First-principles data

AM05 run on MoCrGaC (P-3m1, trigonal) finished: density of states N(E) averaged over approximately E_F ± 0.2 eV = 0.773 states/eV per atom
r2SCAN+SOC run on Fe5Sn (P4/mmm, tetragonal) finished: density of states N(E) averaged over approximately E_F ± 0.2 eV = 0.601 states/eV per atom, maximum local spin moment = 2.889 μB, largest orbital moment magnitude on any atom = 0.063 μB
LDA run on L12 Pt3Ag (Pm-3m, cubic), +1.5% uniaxial deformation along [111] finished: density of states N(E) averaged over approximately E_F ± 0.2 eV = 0.954 states/eV per atom, avg. Fermi velocity v_F = 4.126 10⁵ m/s
LDA run on V2TiSi2C5 (P3m1, trigonal), (0001)-plane biaxial strain: +0.5% (remark: doubtful: the average over energy may be far from the value at the Fermi level itself, and can even change the other way) finished: density of states N(E) averaged over approximately E_F ± 0.2 eV = 0.485 states/eV per atom
v2-sregTM run on InVF6 (Fm-3m, cubic) (remark: doubtful: the average over energy may be far from the value at the Fermi level itself, and can even change the other way) finished: density of states N(E) averaged over approximately E_F ± 0.2 eV = 1.008 states/eV per atom
rMS-RPBEl run on PdNiSi (P4/nmm, tetragonal) finished: density of states N(E) averaged over approximately E_F ± 0.2 eV = 0.136 states/eV per atom
PBEsol run on Mg3Y2Co2 (Cmmm, orthorhombic), +2.4% shear deformation between [100] and [010] finished: density of states N(E) averaged over approximately E_F ± 0.2 eV = 0.739 states/eV per atom, strain energy E_s = 1.295 meV/atom, shear stress component = 0.815 GPa
PBEsol run on YCo2NiGa4 (R-3m, rhombohedral), -1% uniaxial deformation along [0001] finished: density of states N(E) averaged over approximately E_F ± 0.2 eV = 0.578 states/eV per atom, strain energy E_s = 0.650 meV/atom, uniaxial stress σ (positive in tension) = -1.439 GPa